- Y4GeO8 [Pnma, no. 62]: HSE06 calculated smallest direct band-gap energy E_g,dir 5.01 eV, calculated energy gap including spin-orbit interaction 5.01 eV